Crystal  Symmetry  Method  Atomic volume [Å^3/atom]
Br2 Cd1 Cl2 Ga2  C2/m, no. 12  r2SCAN+rVV10  27.6